Calculated properties

α-cristobalite SiO2(101) with 4.9 single silanols per nm², reaction O-AlMe(OiPr)* + H → O-Al(OiPr)* + CH4 (ligand's removal by a hydrogen atom; following O-H* + AlMe2(OiPr) → O-AlMe(OiPr)* + CH4; the grafted Al is bonded to one O and one OH of the surface), 1.63 nm² cell / transition-state theory on r2SCAN+rVV10 (remark: not checked against measurements) / log10 of the gas-surface reaction rate in s⁻¹ per free site at a reactant gas pressure of 1 Torr and 100 °C -6.1 / log10 of the gas-surface reaction rate in s⁻¹ per free site at a reactant gas pressure of 1 Torr and 200 °C -3.9 / log10 of the gas-surface reaction rate in s⁻¹ per free site at a reactant gas pressure of 1 Torr and 300 °C -2.6 / log10 of the gas-surface reaction rate in s⁻¹ per free site at a reactant gas pressure of 1 Torr and 400 °C -1.6
H-covered Si(001)-2×1, reaction SiH3(g) + H* → SiH4(g) (abstraction by a radical) at a surface Si atom, 2.36 nm² cell / transition-state theory on HSE06-D3(BJ)//r2SCAN+rVV10 (remark: r2SCAN+rVV10 missed its lab check on barriers; a barrierless path may exist) / log10 of the gas-surface reaction rate in s⁻¹ per free site at a reactant gas pressure of 1 Torr and 800 °C 4.7 / log10 of the gas-surface reaction rate in s⁻¹ per free site at a reactant gas pressure of 1 Torr and 1000 °C 4.7